With r²SCAN, we obtain for NbOTe (Cmmm) (remark: doubtful: it includes the strain energy of another functional's geometry) a formation energy of -1.34 eV/atom. Calculations on alpha-quartz GeO2 (P3221) with GGA-PBEsol yield an energy relative to the Pbcn structure of 74.18 meV/atom.